Simulation summary

Within LDA, MgScAuPt in P4mm is found to have a calculated band gap of 0.00 eV. Within optB88-vdW, Hf₂RuPd in Fm3̄m (remark: without LO-TO splitting) is found to have a highest zone-center phonon of 150 cm-1. Within LDA, Zr₃S₄Te₂ in P3̄m1 (under biaxial strain of +0.5% in the (0001) plane) is found to have a density of states within about 0.2 eV of the Fermi level of 0.272 states/eV per atom, an energy relative to the unstrained cell of 0.347 meV/atom and a mean in-plane stress, positive in tension of 0.513 GPa. WAlS₄ in P2₁/c was studied in HSE06 (remark: doubtful: a missing or small moment may come from starting with too little spin, or none), where its calculated band gap equals 0.00 eV.